Simulation summary

| Formula | Space group | Method | Result |
|---|---|---|---|
| MgAg4Al2 | I4/mmm | r²SCAN | Vzz(Mg) 1.25 ×10²¹ V/m²; (Vxx − Vyy)/Vzz at the Mg site 0.00; Mg NQCC (absolute value) 6.03 MHz; highest ν_NQR(Mg) 1.81 MHz; Vzz(Ag) 8.30 ×10²¹ V/m²; (Vxx − Vyy)/Vzz at the Ag site 0.11 |
| SrMg5Au3 | Cmcm | r²SCAN | Vzz(Sr) 3.08 ×10²¹ V/m²; (Vxx − Vyy)/Vzz at the Sr site 0.10; Sr NQCC (absolute value) 22.7 MHz; highest ν_NQR(Sr) 3.78 MHz |